Compound	Symmetry	System	Method	Remark	Result
β-gallium sesquioxide	#12	Ni_Ga, in its lowest form at each charge	DD-r²SCAN	not checked against measurements	lowest principal value of the elastic dipole tensor for q = +1, E_F = E_VBM (positive = expansive) -7.1 eV; elastic dipole P_mid (intermediate eigenvalue, positive for outward expansion of the crystal), charge +1, E_F = VBM -7.0 eV; largest elastic dipole eigenvalue at charge +1, Fermi energy at the valence-band maximum (positive if the lattice expands) -4.9 eV
β-trisilicon tetranitride	-	Se_N, in its lowest form at each charge	DD-r²SCAN	not checked against measurements	lowest principal value of the elastic dipole tensor for q = -3, E_F = E_VBM (positive = expansive) -5.0 eV; elastic dipole P_mid (intermediate eigenvalue, positive for outward expansion of the crystal), charge -3, E_F = VBM 2.2 eV; largest elastic dipole eigenvalue at charge -3, Fermi energy at the valence-band maximum (positive if the lattice expands) 25.8 eV
wurtzite aluminium nitride	#186	P_Al, in its lowest form at each charge	DD-r²SCAN	not checked against measurements	lowest principal value of the elastic dipole tensor for q = -2, E_F = E_VBM (positive = expansive) 10.5 eV; elastic dipole P_mid (intermediate eigenvalue, positive for outward expansion of the crystal), charge -2, E_F = VBM 13.4 eV; largest elastic dipole eigenvalue at charge -2, Fermi energy at the valence-band maximum (positive if the lattice expands) 24.7 eV
4H-carborundum	-	Os_Si, in its lowest form at each charge	DD-r²SCAN	not checked against measurements	lowest principal value of the elastic dipole tensor for q = +1, E_F = E_VBM (positive = expansive) 4.1 eV; elastic dipole P_mid (intermediate eigenvalue, positive for outward expansion of the crystal), charge +1, E_F = VBM 9.5 eV; largest elastic dipole eigenvalue at charge +1, Fermi energy at the valence-band maximum (positive if the lattice expands) 11.2 eV
monoclinic ZrO2	P21/c	interstitial Ni, in the lowest form on its migration path	PBEsol	not checked against measurements	algebraically smallest eigenvalue of P_ij, the elastic dipole tensor, in the 0 charge state (positive if the crystal expands) 3.8 eV; intermediate eigenvalue of the elastic dipole tensor in charge state 0 (positive for lattice expansion) 5.2 eV; P_1 in the 0 charge state (elastic dipole principal values ordered P_1 ≥ P_2 ≥ P_3, positive for dilatation of the crystal) 11.5 eV
monoclinic HfO2	P21/c	interstitial Ti, in the lowest form on its migration path	HSE06	a rival form or path lies close; not checked against measurements	lowest principal value of the elastic dipole tensor for q = +4, E_F = E_VBM (positive = expansive) 5.3 eV; elastic dipole P_mid (intermediate eigenvalue, positive for outward expansion of the crystal), charge +4, E_F = VBM 20.2 eV; largest elastic dipole eigenvalue at charge +4, Fermi energy at the valence-band maximum (positive if the lattice expands) 29.9 eV
C54 TiSi2	Fddd	In on Ti's site next to a vacancy of Ti, in the lowest form on its migration path	PBEsol	a rival form or path lies close; not checked against measurements	lowest eigenvalue of the elastic dipole tensor (positive for lattice expansion) 0.6 eV; P_2, elastic dipole tensor eigenvalue with P_1 ≤ P_2 ≤ P_3 (positive for expansion) 7.5 eV; P_1 (elastic dipole principal values ordered P_1 ≥ P_2 ≥ P_3, positive for dilatation of the crystal) 11.3 eV
diamond cubic Si	Fd-3m	As on Si's site next to C on Si's site, in its lowest form at each charge	DD-r²SCAN	the pair may not be bound	algebraically smallest eigenvalue of P_ij, the elastic dipole tensor, in the 0 charge state (positive if the crystal expands) -15.1 eV; intermediate eigenvalue of the elastic dipole tensor in charge state 0 (positive for lattice expansion) -15.1 eV; P_1 in the 0 charge state (elastic dipole principal values ordered P_1 ≥ P_2 ≥ P_3, positive for dilatation of the crystal) 1.1 eV
α-aluminum(III) oxide	-	Fe_Al, in its lowest form at each charge	DD-r²SCAN	the supercell may bias an open shell's anisotropy; not checked against measurements	algebraically smallest eigenvalue of P_ij, the elastic dipole tensor, in the 0 charge state (positive if the crystal expands) 6.5 eV; intermediate eigenvalue of the elastic dipole tensor in charge state 0 (positive for lattice expansion) 7.8 eV; P_1 in the 0 charge state (elastic dipole principal values ordered P_1 ≥ P_2 ≥ P_3, positive for dilatation of the crystal) 7.8 eV
zincblende SiGe	#216	nearest-neighbor V_Ge–V_Si pair, an ordered alloy, in its lowest form at each charge	DD-r²SCAN	the spin is unsure; not checked against measurements	lowest principal value of the elastic dipole tensor for q = -2, E_F = E_VBM (positive = expansive) -16.1 eV; elastic dipole P_mid (intermediate eigenvalue, positive for outward expansion of the crystal), charge -2, E_F = VBM -16.1 eV; largest elastic dipole eigenvalue at charge -2, Fermi energy at the valence-band maximum (positive if the lattice expands) -9.5 eV
A-lanthanum sesquioxide	-	nearest-neighbor Al_La–Hᵢ pair, in its lowest form at each charge	r2SCAN	not checked against measurements	lowest principal value of the elastic dipole tensor for q = -1, E_F = E_VBM (positive = expansive) -7.0 eV; elastic dipole P_mid (intermediate eigenvalue, positive for outward expansion of the crystal), charge -1, E_F = VBM -4.9 eV; largest elastic dipole eigenvalue at charge -1, Fermi energy at the valence-band maximum (positive if the lattice expands) 0.9 eV
C-type yttrium sesquioxide	-	Oᵢ, in its lowest form at each charge	r2SCAN	the supercell may bias an open shell's anisotropy; not checked against measurements	lowest principal value of the elastic dipole tensor for q = +1, E_F = E_VBM (positive = expansive) 3.6 eV; elastic dipole P_mid (intermediate eigenvalue, positive for outward expansion of the crystal), charge +1, E_F = VBM 7.7 eV; largest elastic dipole eigenvalue at charge +1, Fermi energy at the valence-band maximum (positive if the lattice expands) 12.7 eV
WC-type tantalum(III) nitride	-	V_N	r2SCAN	not checked against measurements	lowest eigenvalue of the elastic dipole tensor (positive for lattice expansion) -1.9 eV; P_2, elastic dipole tensor eigenvalue with P_1 ≤ P_2 ≤ P_3 (positive for expansion) -1.9 eV; P_1 (elastic dipole principal values ordered P_1 ≥ P_2 ≥ P_3, positive for dilatation of the crystal) 3.0 eV
body-centered cubic elemental tantalum	-	nearest-neighbor Al_Ta–V_Ta pair, in the lowest form on its migration path	RPBE	a rival form or path lies close; the same calculation in PBEsol missed its lab check	lowest eigenvalue of the elastic dipole tensor (positive for lattice expansion) -13.2 eV; P_2, elastic dipole tensor eigenvalue with P_1 ≤ P_2 ≤ P_3 (positive for expansion) -13.2 eV; P_1 (elastic dipole principal values ordered P_1 ≥ P_2 ≥ P_3, positive for dilatation of the crystal) -11.7 eV
diamond (carbon)	-	nearest-neighbor Hᵢ–Hᵢ pair, in its lowest form at each charge	HSE06	-	algebraically smallest eigenvalue of P_ij, the elastic dipole tensor, in the 0 charge state (positive if the crystal expands) 13.3 eV; intermediate eigenvalue of the elastic dipole tensor in charge state 0 (positive for lattice expansion) 13.3 eV; P_1 in the 0 charge state (elastic dipole principal values ordered P_1 ≥ P_2 ≥ P_3, positive for dilatation of the crystal) 39.7 eV
indium gallium zinc oxide (InGaZnO₄)	#10	nearest-neighbor Sn_In–V_Zn pair, with its cations ordered, in its lowest form at each charge	HSE06	not checked against measurements	lowest principal value of the elastic dipole tensor for q = -1, E_F = E_VBM (positive = expansive) -4.7 eV; elastic dipole P_mid (intermediate eigenvalue, positive for outward expansion of the crystal), charge -1, E_F = VBM -1.3 eV; largest elastic dipole eigenvalue at charge -1, Fermi energy at the valence-band maximum (positive if the lattice expands) -0.8 eV
CuAu-type InGaAs₂	-	Ru_Ga, an ordered alloy, in its lowest form at each charge	HSE06	not checked against measurements	lowest principal value of the elastic dipole tensor for q = +1, E_F = E_VBM (positive = expansive) -3.0 eV; elastic dipole P_mid (intermediate eigenvalue, positive for outward expansion of the crystal), charge +1, E_F = VBM -0.8 eV; largest elastic dipole eigenvalue at charge +1, Fermi energy at the valence-band maximum (positive if the lattice expands) -0.8 eV
HfZrO4	Pc	interstitial W, an ordered alloy, in the lowest form on its migration path	HSE06	a rival form or path lies close; not checked against measurements	lowest principal value of the elastic dipole tensor for q = +2, E_F = E_VBM (positive = expansive) 14.4 eV; elastic dipole P_mid (intermediate eigenvalue, positive for outward expansion of the crystal), charge +2, E_F = VBM 23.6 eV; largest elastic dipole eigenvalue at charge +2, Fermi energy at the valence-band maximum (positive if the lattice expands) 28.0 eV
bixbyite diindium trioxide	#206	nearest-neighbor N_O–N_O pair, in its lowest form at each charge	HSE06	the supercell may bias an open shell's anisotropy; not checked against measurements	lowest principal value of the elastic dipole tensor for q = +3, E_F = E_VBM (positive = expansive) 11.3 eV; elastic dipole P_mid (intermediate eigenvalue, positive for outward expansion of the crystal), charge +3, E_F = VBM 16.4 eV; largest elastic dipole eigenvalue at charge +3, Fermi energy at the valence-band maximum (positive if the lattice expands) 18.2 eV
wurtzite zinc monoxide	-	Beᵢ, in the lowest form on its migration path	PBEsol	not checked against measurements	lowest principal value of the elastic dipole tensor for q = +2, E_F = E_VBM (positive = expansive) 11.1 eV; elastic dipole P_mid (intermediate eigenvalue, positive for outward expansion of the crystal), charge +2, E_F = VBM 11.1 eV; largest elastic dipole eigenvalue at charge +2, Fermi energy at the valence-band maximum (positive if the lattice expands) 13.4 eV
wurtzite GaN	P63mc	interstitial Ta, in the lowest form on its migration path	PBEsol	a rival form or path lies close; the supercell may bias an open shell's anisotropy; not checked against measurements	lowest principal value of the elastic dipole tensor for q = +2, E_F = E_VBM (positive = expansive) 21.2 eV; elastic dipole P_mid (intermediate eigenvalue, positive for outward expansion of the crystal), charge +2, E_F = VBM 28.3 eV; largest elastic dipole eigenvalue at charge +2, Fermi energy at the valence-band maximum (positive if the lattice expands) 30.8 eV